Calculated properties

Within r2SCAN meta-GGA, the $\mathrm{Pt_{Si}}$ defect in alpha-quartz silicon(IV) oxide is found to have a nearest-neighbour Pt–O distance, charge state -2 of 2.03 angstrom, a Pt dopant offset from the lattice site at q = -2 of 0.02 angstrom, a nearest-neighbour Pt–O distance, charge state -4 of 2.04 angstrom and a Pt dopant offset from the lattice site at q = -4 of 1.30 angstrom.
Interstitial Pt in ZrO2 (Pca21) was studied in DD-RSH-CAM (remark: this charge state isn't settled), where its nearest-neighbour Pt–O distance, charge state +5 equals 1.95 angstrom, its nearest-neighbour Pt–O distance, charge state +4 equals 1.96 angstrom, its nearest-neighbour Pt–O distance, charge state +2 equals 1.95 angstrom, its nearest-neighbour Pt–O distance, charge state 0 equals 1.97 angstrom and its nearest-neighbour Pt–Zr distance, charge state -4 equals 2.42 angstrom.
The $\mathrm{Pt_{Ga}}$ defect in β-gallium sesquioxide (C2/m) (4i Wyckoff site, 6 O neighbours, mean distance 2.00 Å) was studied in r2SCAN meta-GGA, where its nearest-neighbour Pt–O distance, charge state +2 equals 1.96 angstrom, its Pt dopant offset from the lattice site at q = +2 equals 0.08 angstrom, its nearest-neighbour Pt–O distance, charge state +1 equals 2.01 angstrom and its Pt dopant offset from the lattice site at q = +1 equals 0.09 angstrom.
The $\mathrm{Pt_{i}}$ defect in rutile tin(IV) oxide (P4$_{2}$/mnm) was studied in DD-RSH-CAM, where its nearest-neighbour Pt–O distance, charge state +4 equals 1.95 angstrom, its nearest-neighbour Pt–O distance, charge state +3 equals 1.96 angstrom and its nearest-neighbour Pt–O distance, charge state +2 equals 1.96 angstrom.
The $\mathrm{Pt_{i}}$ defect in B-ditantalum pentoxide was studied in r2SCAN meta-GGA, where its nearest-neighbour Pt–O distance, charge state +6 equals 1.92 angstrom, its nearest-neighbour Pt–O distance, charge state +5 equals 1.93 angstrom, its nearest-neighbour Pt–O distance, charge state +4 equals 1.98 angstrom, its nearest-neighbour Pt–O distance, charge state +2 equals 1.98 angstrom and its nearest-neighbour Pt–O distance, charge state 0 equals 1.97 angstrom.
The $\mathrm{Pt_{In}}$ defect in bixbyite diindium trioxide (Ia$\bar{3}$) (8a site, CN = 6 (O), d$_{avg}$ = 2.18 Å) was studied in r2SCAN meta-GGA (remark: this charge state isn't settled), where its nearest-neighbour Pt–O distance, charge state +2 equals 2.01 angstrom, its Pt dopant offset from the lattice site at q = +2 equals 0.00 angstrom, its nearest-neighbour Pt–O distance, charge state +1 equals 2.04 angstrom and its Pt dopant offset from the lattice site at q = +1 equals 0.01 angstrom.
The $\mathrm{Pt_{i}}$ defect in ZnInGaO$_{4}$ (IGZO) (R3m) was studied in HSE06 hybrid DFT (remark: this charge state isn't settled), where its nearest-neighbour Pt–O distance, charge state +4 equals 2.00 angstrom and its nearest-neighbour Pt–O distance, charge state +2 equals 2.00 angstrom.
Interstitial Pt in anatase TiO2 (I41/amd) was studied in HSE06 hybrid DFT (remark: this charge state isn't settled), where its nearest-neighbour Pt–O distance, charge state +5 equals 1.88 angstrom, its nearest-neighbour Pt–O distance, charge state +4 equals 1.96 angstrom and its nearest-neighbour Pt–O distance, charge state +2 equals 2.01 angstrom.